DFT results

CsAlS2 (C2/c), lattice fixed to that of CsAlSe2
functional: PBEsol+D3(BJ)
remark: doubtful
hole mass (harmonic mean over directions): 2.594 m_e

Pt10CdIn (Cmmm)
functional: vdW-DF-C09
computed band gap: 0.0 eV

Cd3Cu3TeS3Se2 (Cm)
functional: SevenNet-l3i5 (machine-learned potential)
remark: without LO-TO splitting
highest zone-center phonon: 299 cm⁻¹

TaZr2Ru4Ge2Si2 (Immm)
functional: DFT (r2SCAN)
volume: 16 Å³ per atom

ZrS (P63/mmc)
functional: RPA@r2SCAN
remark: doubtful: it includes the strain energy of another functional's geometry
formation energy: -1.8 eV per atom

BeCd3TeS3 (Amm2)
functional: DFT (PBEsol)
remark: without LO-TO splitting
highest zone-center phonon: 516 cm⁻¹

Pd2Si (P-62m), (11-20) in-plane biaxial strain of -3%
functional: r2SCAN+SOC
density of states within about 0.2 eV of the Fermi level: 0.192 states/eV per atom

Sr2AlNbO6 (Fm-3m), (111) in-plane biaxial strain of +1.5%
functional: DFT (PBEsol)
volume: 12 Å³ per atom

Mg4ScAlO7 (P63/mmc)
functional: SevenNet-0 (machine-learned potential)
lowest optical phonon at the zone centre (negative if imaginary): 37.46 cm⁻¹

YGe2 (I41/amd), (001) in-plane biaxial strain of +2%
functional: BLYP
computed band gap: 0.0 eV
observed: unstrained YGe2 (Cc (tetragonal), I41/amd): band gap 0 eV (a metal, no gap)

Cu4ScInAl2S4Se4 (C2), (100) plane strained biaxially by +2%, remaining dimensions unchanged
functional: DFT (r2SCAN)
energy relative to the unstrained cell: 7.963 meV/atom
mean in-plane stress, positive in tension: 3.037 GPa

Hf3Zr2TiAg6 (Cmm2)
functional: r2SCAN+D3(BJ)
computed band gap: 0.0 eV

ZrSSe (P63mc), lattice fixed to that of SnSSe
functional: r2SCAN+rVV10
mean distance to the nearest neighbour: 2.610 Å
mean distance from the Zr site to its 6 nearest neighbours: 2.633 Å

CuAl8 (I4/mmm), (001) in-plane biaxial strain of +2%
functional: DFT (PBEsol)
density of states within about 0.2 eV of the Fermi level: 0.344 states/eV per atom
mean in-plane stress, positive in tension: 3.193 GPa

CuBSSe (Cc), at 8 gigapascals
functional: vdW-DF3-opt1
computed band gap: 1.2 eV

Ru6Cd5P (Immm)
functional: DFT (r2SCAN)
lattice constant a: 4.407 Å
lattice constant b: 6.622 Å
lattice constant c: 13.19 Å
density: 10.35 g/cm³
mean distance to the nearest neighbour: 2.538 Å
shortest distance from Cd to its first shell of neighbours: 2.665 Å

LaCoSn6 (P4/mmm), at 1 gigapascals
functional: hybrid DFT (HSE06)
density of states within about 0.2 eV of the Fermi level: 0.559 states/eV per atom

Sn3Se5Te (R3)
functional: HSE06+D3(BJ)
computed band gap: 0.9 eV

C7H5NO5 (P-1)
functional: N12
hole mass (harmonic mean over directions): 3.565 m_e

BaHfN2 (P4/nmm)
functional: hybrid DFT (HSE06)
remark: doubtful
electron effective mass: 0.31 electron masses

Y3Rh2AuIn3 (P-62m)
functional: r2SCAN+rVV10
remark: doubtful: it includes the strain energy of another functional's geometry
formation energy: -0.8 eV per atom

CsNaO8BrCl (R3m)
functional: MACE-MPA-0+D3(BJ) (machine-learned potential)
elastic constant C44: 7.06 GPa
Poisson's ratio (Hill average): 0.291
longitudinal speed of sound in a polycrystal: 2.486 km/s
transverse speed of sound in a polycrystal: 1.349 km/s
elastic Debye temperature: 173.3 K

NaZnBiSb (I4/mmm)
functional: DFT-LDA
remark: doubtful: it relaxed to a cell whose proportions differ from the given one's by over 8%
formation energy: -0.1 eV per atom

Ga2NP (Cm)
functional: DFT (r2SCAN)
computed band gap: 0.3 eV